[DFT-HSE06] amorphous Al2O3/amorphous InGaZnO4 heterostructure, Al atom (bonded to 4 O at 1.72 to 1.87 Å; bonded to the added O; 3.8 Å into the amorphous Al2O3 from the interface) at interstitial O (charge 0; 2.3 Å into the amorphous Al2O3 from the interface) in a stack (remark: one small model of the interface; includes a wider rearrangement of the stack; atoms move off their sites): IAO atomic charge of aluminum in the electronic ground state = 1.37 e